First-principles data

When (cyclopentadienyl)tris(dimethylamido)hafnium adsorbed on a full inhibitor layer of trichloro(propyl)silane (bound by Si(nPr)Cl3 → SiC3H7* + 3 Cl*; 1.3 per nm²) on bare W(110) (1.48 nm² cell) is calculated with optB88-vdW//r2SCAN+rVV10 (remark: not checked against measurements; the inhibitors move aside, over an unknown barrier), the molecular adsorption energy (negative if bound) is -1.14 eV.
We ran r2SCAN meta-GGA on an O atom (bonded to 1 Ga and 3 Zn; 2.64 Å from the defect) at an O vacancy holding one H (charge -1; as H on metal; the missing O was bonded to 1 In, 1 Ga and 2 Zn; nearest metals Zn at 1.8 Å, In at 2.0 Å, Ga at 2.2 Å, Zn at 2.3 Å and In at 3.4 Å) in amorphous InGaZnO4 generated with a cooling rate of 270 K/ps (remark: such values missed their lab check; a learned potential made the glass; it may ionize in a larger cell; metals trap two of the electrons, and in HSE06 such forms are almost never as stable as charge +1; includes a lasting rearrangement of the glass) and found that its quadrupole coupling C_Q of ¹⁷O is -2.25 MHz and its field-gradient asymmetry η is 0.42.
When Li on C's site in 4H-SiC in P63mc (4H polytype, quasi-cubic (k) C site, charge -1, Li relaxed off the site, like an interstitial beside a vacancy) is calculated with DFT (PBEsol) (remark: from a small supercell, whose images affect the defect strongly), the distance from Li to Si (the 3rd nearest Si among the neighbors of Li and of its starting site) is 2.20 Å, the stretching force constant between Li and Si (the 3rd nearest Si among the neighbors of Li and of its starting site) is 5.5 eV/Å², the distance from Li to Si (the 4th to 6th nearest Si among the neighbors of Li and of its starting site) is 2.43 Å, the stretching force constant between Li and Si (the 4th to 6th nearest Si among the neighbors of Li and of its starting site) is 2.9 eV/Å², the distance from Li to Si (the 7th nearest Si among the neighbors of Li and of its starting site) is 2.81 Å and the stretching force constant between Li and Si (the 7th nearest Si among the neighbors of Li and of its starting site) is 0.8 eV/Å².
We ran r2SCAN+rVV10//rev-vdW-DF2 on the reaction CH3CH2C(O)CHCHCHCH* + O* → CH3CH2C(O)CHCHCHC* + OH* on Ru(0001) (remark: the same calculation in rev-vdW-DF2 missed its lab check) and found that its activation barrier from the separately adsorbed reactants is 1.62 eV.
We ran ωB97M-V//ωB97X-D3(BJ) on the gas-phase dissociative ionization e⁻ + SiCl3(NMe2) → SiCl2(NMe2)⁺ + Cl + 2 e⁻ (remark: not checked against measurements) and found that its thermochemical threshold energy at 0 K is 11.36 eV.
We ran HSE06 ΔSCF on a Si atom (bonded to 1 H at 1.46 Å and 3 O at 1.63 to 1.66 Å; 3.8 Å into the amorphous SiO2 from the interface) in a stack of SiO2 on Si(001) (model 4) (remark: atoms' shifts narrowly missed their lab check; one small model of the interface; the frozen core made Si's shifts 12% too large in test molecules; includes this model's interface dipole) and found that its core-level Si 2p binding-energy shift (relative to the mean line inside the Si) is 3.30 eV.
When antipolar orthorhombic (Pbca) HfO2 co-doped with 3.12 cat.% La and 3.12 cat.% Ta (σ = 0, single SQS configuration, Hf30LaTaO64) is calculated with HSE06 on r2SCAN+rVV10 geometries (remark: not checked against measurements), the energy relative to the polar Pca21 phase is -13.1 meV per formula unit.
When gaseous Rh(chd)⁺ (cation of: (1,3-cyclohexadiene)rhodium) is calculated with ωB97M-V//ωB97X-D3(BJ), the ground-state spin multiplicity is 1.
When tetragonal (P42/nmc) HfO2 with Y on 6.25% of the cation sites and Ta on 6.25% of the cation sites (stress-free, one quasi-random Hf28Y2Ta2O64 cell) is calculated with r2SCAN meta-GGA (remark: the same calculation in r2SCAN+rVV10 missed its lab check; the tetragonal cell is distorted, and is tetragonal only on average), the energy relative to the polar Pca21 phase is 55.8 meV per formula unit.
When gaseous MoI⁻ (septet, anion of: molybdenum monoiodide) is calculated with B2GP-PLYP-D3(BJ)//ωB97X-D3(BJ) (remark: the quintet is spin-contaminated, so the true gap may differ much), the electronic energy of the quintet relative to the septet is 0.36 eV.
When the GeH4/Si(100) adsorption system, bare p(2×2) substrate with buckled dimers (molecular adsorption, coverage 0.85 nm⁻²) is calculated with ωB97M-V//r2SCAN+rVV10 (remark: the same calculation in r2SCAN+rVV10 missed its lab check; at best metastable, as a reacted form is lower in r2SCAN+rVV10), the adsorption energy (negative if bound) is -0.54 eV.
When gaseous Me2S (name: dimethyl sulfide) is calculated with r2SCAN-D4//ωB97X-D3(BJ) (remark: this method's mean absolute error is over its lab check's limit), the vertical ionization energy is 8.48 eV.